First-principles data

We ran r2SCAN+U on the AlBe$_4$CuO$_6$ (11-23) surface in P6$_3$/mmc, no. 194 (remark: may be polar) and found that its surface energy is 2.0 J/m².